{"compound": "Sn(NMe2)4 adsorbed on bare Mo(110)", "system": "coverage 0.89 per nm², intact", "method": "r²SCAN+rVV10", "remark": "at best metastable, as a reacted form is lower in r2SCAN+rVV10", "net Bader charge of the adsorbate [e]": -0.90, "ΔWF on adsorption [eV]": -1.02}
{"compound": "CCHCHC adsorbed on Ir(211) precovered with 5.5 O per nm²", "system": "1.09 nm² cell", "method": "rev-vdW-DF2", "net Bader charge of the adsorbate [e]": -0.51, "adsorption-induced work function shift Δφ [eV]": -0.35, "maximum harmonic vibrational wavenumber of the adsorbate [cm-1]": 3093}
{"compound": "CH3C(O)2CC(CH)O/Ru(10-15) adsorption system", "method": "rev-vdW-DF2", "net Bader charge of the adsorbate [e]": -1.90, "adsorption-induced work function shift Δφ for a surface area of 1.35 nm² per adsorbate [eV]": -0.05, "maximum harmonic vibrational wavenumber of the adsorbate [cm-1]": 3037}
{"compound": "HfCp2Cl2 adsorbed on α-cristobalite SiO2(101) with 2.4 OSiMe3 and 2.4 OH per nm²", "system": "molecular adsorption, coverage 0.61 nm⁻²", "method": "r²SCAN+rVV10", "remark": "distant slab atoms move, so it may depend on the cell's size; one of several forms of this termination", "net Bader charge of the adsorbate [e]": 0.03, "ΔE_vac on adsorption [eV]": -0.35}